Q: What does PET-OMat-S (machine-learned potential) give for ordered TaAs1.5P0.5 (#8) (-1% strain applied along the [001] axis)?
A: The strain energy is 0.926 meV per atom and the applied uniaxial stress (σ > 0 for tension) is -1.749 GPa.

Task: estimate the PET-MAD-S 1.6 (machine-learned potential) result for TiTaAl6 (Cmmm) (-3% biaxial strain in the (001) plane).
Answer: strain energy 27.41 meV per atom and average in-plane stress (σ_xx + σ_yy)/2 (tensile > 0) -10.20 GPa

Q: What does DFT (LDA) give for ordered Na0.75Li0.25S (#156) (biaxially strained by +2% in the (0001) plane)?
A: The strain energy is 3.618 meV per atom and the average in-plane stress (σ_xx + σ_yy)/2 (tensile > 0) is 1.656 GPa.

Task: estimate the PET-OMat-S (machine-learned potential) result for Ge2STe (Pm) (+1.6% biaxial strain in the (001) plane).
Answer: strain energy 2.992 meV per atom and average in-plane stress (σ_xx + σ_yy)/2 (tensile > 0) 1.069 GPa

Q: What does PET-OMat-S (machine-learned potential) give for RuNi2Si6 (P-3m1) (+2.4% biaxial strain in the (0001) plane, other dimensions held)?
A: The strain energy is 15.20 meV per atom and the average in-plane stress (σ_xx + σ_yy)/2 (tensile > 0) is 6.969 GPa.

Q: What does PET-MAD-S 1.6 (machine-learned potential) give for AlCuPt2 (#123) (biaxially strained by +0.5% in the (100) plane)?
A: The strain energy is 0.584 meV per atom and the average in-plane stress (σ_xx + σ_yy)/2 (tensile > 0) is 1.339 GPa.

Task: estimate the PET-OMAD-S+D3(BJ) (machine-learned potential) result for wurtzite magnesium telluride (#186) (biaxially strained by +1.5% in the (10-10) plane).
Answer: strain energy 2.129 meV per atom and average in-plane stress (σ_xx + σ_yy)/2 (tensile > 0) 0.732 GPa

Q: What does SevenNet-l3i5+D3(BJ) (machine-learned potential) give for 2H delafossite silver aluminate (biaxially strained by +4.5% in the (0001) plane)?
A: The strain energy is 45.22 meV per atom and the average in-plane stress (σ_xx + σ_yy)/2 (tensile > 0) is 13.20 GPa.

Q: What does PET-OMAD-S (machine-learned potential) give for CaCdO2 (#123) (+3.6% biaxial strain in (001), no Poisson relaxation)?
A: The strain energy is 27.41 meV per atom and the average in-plane stress (σ_xx + σ_yy)/2 (tensile > 0) is 8.279 GPa.

Q: What does DFT-PBEsol give for LaO6Y3 (#146) (+2.4% biaxial strain in (0001), no Poisson relaxation)?
A: The strain energy is 18.85 meV per atom and the average in-plane stress (σ_xx + σ_yy)/2 (tensile > 0) is 8.324 GPa.

Task: estimate the DFT-PBEsol result for O8SnTi2Zr (#82) (-1.2% strain applied along the [001] axis).
Answer: strain energy 1.201 meV per atom and applied uniaxial stress (σ > 0 for tension) -2.678 GPa

Task: estimate the PET-OMAD-S (machine-learned potential) result for rock-salt TiN (Fm-3m) (-1% biaxial strain in the (001) plane).
Answer: strain energy 3.974 meV per atom and average in-plane stress (σ_xx + σ_yy)/2 (tensile > 0) -7.018 GPa

Q: What does SevenNet-0+D3(BJ) (machine-learned potential) give for Cu2CdSnO4 (C2/m) (-3.6% biaxial strain in the (100) plane)?
A: The strain energy is 18.15 meV per atom and the average in-plane stress (σ_xx + σ_yy)/2 (tensile > 0) is -5.943 GPa.

Task: estimate the DFT-PBEsol result for ordered NiGe0.5Si0.5 (#31) (biaxially strained by -2% in the (001) plane) (remark: doubtful).
Answer: strain energy 8.675 meV per atom

Task: estimate the PBE+D3(BJ) result for HfSSe (P2/m) (+0.5% uniaxial strain along [001]).
Answer: strain energy 0.200 meV per atom and applied uniaxial stress (σ > 0 for tension) 0.618 GPa

Task: estimate the DFT (LDA) result for rhombohedral molybdenum disulfide (+1% strain applied along the [0001] axis).
Answer: strain energy 0.301 meV per atom and applied uniaxial stress (σ > 0 for tension) 0.556 GPa

Task: estimate the MACE-MPA-0 (machine-learned potential) result for zinc-blende GaAs (F-43m) (+3% biaxial strain in the (001) plane).
Answer: strain energy 10.38 meV per atom and average in-plane stress (σ_xx + σ_yy)/2 (tensile > 0) 2.233 GPa

Task: estimate the PET-MAD-S 1.6+D3(BJ) (machine-learned potential) result for Pt3S2Se4 (#12) (biaxially strained by -1.6% in the (001) plane).
Answer: strain energy 4.897 meV per atom and average in-plane stress (σ_xx + σ_yy)/2 (tensile > 0) -2.337 GPa

Q: What does DFT-PBEsol give for CrFeB8 (P2/m) (-1.2% biaxial strain in the (001) plane)?
A: The strain energy is 4.444 meV per atom and the average in-plane stress (σ_xx + σ_yy)/2 (tensile > 0) is -7.879 GPa.

Q: What does DFT-PBEsol give for ordered W0.5Mo0.5O3 (#103) (biaxially strained by -2.25% in the (001) plane)?
A: The strain energy is 7.814 meV per atom and the average in-plane stress (σ_xx + σ_yy)/2 (tensile > 0) is -4.240 GPa.

Task: estimate the MACE-MPA-0 (machine-learned potential) result for C3Mo2N4Ti5 (#8) (+3% biaxial strain in (001), no Poisson relaxation).
Answer: strain energy 36.37 meV per atom and average in-plane stress (σ_xx + σ_yy)/2 (tensile > 0) 17.81 GPa

Task: estimate the DFT (LDA) result for hexagonal GeSb4Te7 (P-3m1) (+1% biaxial strain in the (0001) plane).
Answer: strain energy 1.498 meV per atom and average in-plane stress (σ_xx + σ_yy)/2 (tensile > 0) 0.787 GPa

Q: What does PET-MAD-S 1.6 (machine-learned potential) give for ordered SrHf0.5Ti0.5O3 (#25) ([010]–[100] shear strain: +4.5%)?
A: The strain energy is 7.681 meV per atom and the stress in shear is 4.200 GPa.

Task: estimate the DFT-PBEsol result for hexagonal WSi2 (P6222) (+2% biaxial strain in the (11-20) plane, other dimensions held).
Answer: strain energy 18.43 meV per atom and average in-plane stress (σ_xx + σ_yy)/2 (tensile > 0) 10.64 GPa